Simulation summary

H_{i}^0 in Mg5Zn (P4/mmm, tetragonal) (54-atom cell) was studied in LDA, where its electronic DOS in a window of about ±0.4 eV centered on the Fermi energy equals 0.394 states/eV per atom. A neutral Ru vacancy in RuCoAl (F-43m) (24-atom cell) was studied in HSE12s, where its electronic DOS in a window of about ±0.4 eV centered on the Fermi energy equals 0.337 states/eV per atom, its spin polarisation in the vicinity of the Fermi level equals -15.11 %, its net μ_spin per cell equals 23.55 μ_B and its largest local spin magnetic moment μ_spin equals 2.578 μ_B. Within LDA, Au substituting for Mg (site 2 of 2) in clinopyroxene MgGeO3 (C2/c) (25% Au) is found to have a net μ_spin per cell of 1 μ_B and a largest local spin magnetic moment μ_spin of 0.497 μ_B. Within B1WC, CsClF6 (R-3) is found to have a calculated energy gap of 4.79 eV. Fe_{Co} in TaCoCuAl (P4mm, tetragonal) (1 in 8) was studied in r2SCAN+rVV10, where its ΔE_sub equals 0.52 eV. Within r2SCAN+rVV10, BaInCrF6 (P3m1) is found to have a largest local spin magnetic moment μ_spin of 2.536 μ_B. Bi_{i}^0 in BaLaFeBiO6 (Cm, monoclinic) (30-atom cell) was studied in r²SCAN, where its maximum host-atom displacement equals 1.142 Å. Cl_{Se} in Cd2SnS2Se (P3m1, trigonal) (1 in 4) was studied in PET-MAD-S 1.6 (machine-learned potential), where its ΔE_sub equals -0.75 eV. Within HSE06, Bi_{Ti} in Ti6O (C2/m, monoclinic) (1 in 24) is found to have an electronic DOS in a window of about ±0.4 eV centered on the Fermi energy of 0.611 states/eV per atom. RbAuCdS2(001) (Pcca, orthorhombic) (3.5 Å film) was studied in r2SCAN+D4+SOC (remark: doubtful: it includes the strain energy of another functional's geometry), where its γ_surf equals 0.37 J/m². ZrMoSi(100) (Pnma, orthorhombic) (13.9 Å film) was studied in BLYP (remark: doubtful: it includes the strain energy of another functional's geometry), where its γ_surf equals 2.34 J/m². Within N12-SX, a sheet of NiCuC4N4 is found to have a calculated occupied-unoccupied gap of 4.459 eV and a largest local spin magnetic moment μ_spin of 0.726 μ_B.